DFT results

Compound, Space group, Theory, Remark, Threshold energy for direct absorption of 1 per micrometer [eV], Calculated onset–gap separation (E_onset − E_gap) [eV], Threshold energy for direct absorption of 10 per micrometer [eV], "Linear absorption coefficient (direct transitions, 589 nm) [per μm]", Theoretical maximum power conversion efficiency of a 0.5 μm thick solar cell from direct absorption [%]
AcH(CN2), P21/m, r²SCAN shifted to the HSE06 gap, -, 4.65, 0.09, 5.14, 0.00, 0.0
Ba2(Se2O5)(SeO3), P-1, r²SCAN shifted to the HSE06 gap, -, 4.79, 0.07, 5.11, 0.00, 0.0
K2TeS3, P21/c, r²SCAN+rVV10 shifted to the HSE06 gap, -, 3.28, 0.04, 3.62, 0.00, 2.3
C16H12N2O6Zn, P-1, r²SCAN+rVV10 shifted to the HSE06 gap, -, 4.02, 0.25, 4.18, 0.00, 0.0
CmClF2, Cmcm, r²SCAN shifted to the HSE06 gap, -, 6.63, 0.28, 7.29, 0.00, 0.0
CuHPO4, R-3, r²SCAN shifted to the HSE06 gap, -, 4.23, 0.05, 4.62, 0.00, 0.0
C8H8Br2CoN2S2, C2/c, r²SCAN+rVV10 shifted to the HSE06 gap, -, 2.97, 0.03, 2.99, 0.00, 4.1
Rb4KF5, I4/m, r²SCAN shifted to the HSE06 gap, -, 7.83, 0.12, 8.76, 0.00, 0.0
CaPaCl6, C2/m, r²SCAN+rVV10 shifted to the HSE06 gap, -, 4.55, 1.28, 6.43, 0.00, 0.3
CaIn2F6, C2/c, r²SCAN shifted to the HSE06 gap, -, 4.12, 0.09, 4.15, 0.00, 0.0
Ga4Cr2O9, P-3c1, r²SCAN+U shifted to the HSE06 gap, -, 5.05, 0.14, 5.24, 0.00, 0.0
BaNiF6, R-3m, r²SCAN+U shifted to the HSE06 gap, -, 4.33, 0.26, 4.59, 0.00, 0.0
Ba2NdUO6, C2/m, r²SCAN+U shifted to the HSE06 gap, 4f levels left out, 5.47, 1.57, 5.69, 0.00, 0.0
Na3AsF6, P21/c, r²SCAN shifted to the HSE06 gap, -, 6.01, 0.03, 6.07, 0.00, 0.0
NiCr2GeO6, R3, r²SCAN+U shifted to the HSE06 gap, -, 4.52, 0.10, 4.76, 0.00, 0.0
PbTeO4, C2/c, r²SCAN shifted to the HSE06 gap, -, 3.29, 0.12, 3.95, 0.00, 2.1